Computed values

r²SCAN run on Cu2NiSr (space group R3m) (remark: metallic, and in good metals electrons carry most of the heat) finished: electronic thermal conductivity from the Wiedemann–Franz law at room temperature = 110 W m-1 K-1, bulk/shear modulus ratio = 2.31, longitudinal elastic wave velocity (vl) = 4.26 km/s, S-wave velocity VS = 2.23 km/s, average elastic wave velocity vm = 2.50 km/s, characteristic Debye temperature Θ = 278 K, minimum phonon thermal conductivity = 0.68 W m-1 K-1
HSE06 run on Ca2CoNb2O8 (space group C2/c) finished: theoretical bandgap energy = 3.95 eV
r²SCAN run on BaGaMgZn2 (space group Imm2) finished: DOS(EF) = 0.53 per eV per atom
HSE06 run on Cl4F2Ga2Hf (space group C2/m) finished: theoretical smallest direct band-gap energy Eg,dir = 4.44 eV, theoretical SOC-corrected band gap = 4.25 eV, theoretical smallest same-k valence-to-conduction gap with SOC = 4.43 eV
r2SCAN+rVV10 run on AgAuBi2Sr2 (space group P-6m2) finished: Bi 6p orbital occupancy per atom = 4.5, centre of gravity of the occupied Bi 6p states with respect to the Fermi energy = -2.70 eV
r²SCAN run on AlBa2Ga3Pt4 (space group P-4m2) finished: E_f = -0.89 eV atom⁻¹
r²SCAN run on ScTaRu (space group Cmcm) finished: Sc 3d orbital occupancy per atom = 1.8, centre of gravity of the occupied Sc 3d states with respect to the Fermi energy = -1.95 eV, Ta 5d orbital occupancy per atom = 4.0, centre of gravity of the occupied Ta 5d states with respect to the Fermi energy = -2.13 eV, Ru 4d orbital occupancy per atom = 7.4, centre of gravity of the occupied Ru 4d states with respect to the Fermi energy = -2.38 eV
r2SCAN shifted to the HSE06 gap with spin–orbit coupling run on Cl5LiYb2 (space group C2/c) finished: refractive index at 589 nm normal to the bc plane = 1.87, nb(589 nm) = 1.89, index of refraction along c at a wavelength of 589 nm = 1.90
r2SCAN+rVV10 run on La5GeS5 (space group C2/m) finished: resistivity × MFP, worst axis = 57.3 ×10⁻¹⁶ Ω m²
r²SCAN run on F7InSn (space group P21/c) finished: C44 = 57.3 GPa, C55 = 48.1 GPa, C66 = 42.4 GPa, C15 = 9.4 GPa, C25 = -24.1 GPa, C35 = -9.6 GPa
r²SCAN run on AlCuPd2Sc4 (space group R-3m) finished: Sc 3d orbital occupancy per atom = 1.8, centre of gravity of the occupied Sc 3d states with respect to the Fermi energy = -2.10 eV, Pd 4d orbital occupancy per atom = 9.2, centre of gravity of the occupied Pd 4d states with respect to the Fermi energy = -3.68 eV, Cu 3d orbital occupancy per atom = 9.7, centre of gravity of the occupied Cu 3d states with respect to the Fermi energy = -3.40 eV
r²SCAN run on Bi4MgO28P8 (space group P1) finished: magnetisation μ0M = 0.023 T, Fermi-level spin polarization = -10 %
r²SCAN run on La4RhPt3 (space group Pmm2) finished: E_f = -1.15 eV atom⁻¹
r²SCAN run on ordered Zr3In0.75Ga0.25 (space group P4/mmm) finished: mean atomic volume = 21.8 Å^3/atom
r²SCAN run on Sc4RhIn12 (space group Im-3m) finished: reflectance trough wavelength = 400 nm, dip reflectance = 55 %
r²SCAN run on GeRh2Sr2 (space group Fdd2) finished: average net Bader charge per Sr atom = 1.29 e, average net Bader charge per Rh atom = -1.13 e, average net Bader charge per Ge atom = -0.33 e